Simulation summary

Compound; Space group; Functional; Volume [Å³ per atom]
ordered Mg0.5Zn0.5GeO3; R3, No. 146; DFT-PBEsol; 9.9